First-principles data

r2SCAN+SOC predicts that the (010) surface plane of Ru3Ga2Al [Cmmm] (12.7 Å film) has a surface energy per unit area of 1.91 J/m².